Simulation summary

Within r2SCAN meta-GGA, an N dangling bond (backed by three Si) with added H near the interface of Si3N4 on Si(111) (a-Si$_3$N$_4$ side of interface 1, d = 5.1 Å) (remark: one site in one model; a lower structure may be missing; not checked against measurements) is found to have a binding energy (positive if bound) relative to interstitial H 5.4 Å into the amorphous Si3N4 (Fermi level at the VBM of Si) of 1.25 eV, a binding energy (positive if bound) relative to interstitial H 5.4 Å into the amorphous Si3N4 (Fermi level at mid-gap of Si) of 1.25 eV and a binding energy (positive if bound) relative to interstitial H 5.4 Å into the amorphous Si3N4 (Fermi level at the CBM of Si) of 1.01 eV.